Simulation summary

Calculations on VGe (P213, #198) with r2SCAN meta-GGA yield an unscreened Drude plasma energy of 3.45 eV, an energy of the lowest plasmon mode of 19.75 eV, a solar absorptance of an opaque sample of 46 %, a luminous transmittance of a 10 nm thick film of 22 % and a mean imaginary dielectric constant ε₂ due to interband transitions at wavelengths of 800 to 2500 nm of 32.

Calculations on LaRu2Sb2 (P4/nmm) with r2SCAN meta-GGA yield an unscreened Drude plasma energy of 3.54 eV, a minimum unscreened plasma energy over polarizations of 1.80 eV, an energy of the lowest plasmon mode of 15.96 eV, a localized surface plasmon resonance quality factor −ε1/ε2 at 633 nm of 0.07, a solar absorptance of an opaque sample of 48 % and a luminous transmittance of a 10 nm thick film of 32 %.

Calculations on Au7ZnAl2 (I4/mmm, #139) with r2SCAN meta-GGA yield an unscreened Drude plasma energy of 7.40 eV, a minimum unscreened plasma energy over polarizations of 6.76 eV, a localized surface plasmon resonance quality factor −ε1/ε2 at 633 nm of 2.5, a solar absorptance of an opaque sample of 16 %, a luminous transmittance of a 10 nm thick film of 34 % and an energy width ΔE of the hyperbolic window of 0.00 eV.

Calculations on MgPd2Ga2 (C2/c) with r2SCAN meta-GGA yield an unscreened Drude plasma energy of 4.72 eV, a minimum unscreened plasma energy over polarizations of 4.22 eV, an energy of the lowest plasmon mode of 14.14 eV, a localized surface plasmon resonance quality factor −ε1/ε2 at 633 nm of 0.59, a solar absorptance of an opaque sample of 35 % and a luminous transmittance of a 10 nm thick film of 32 %.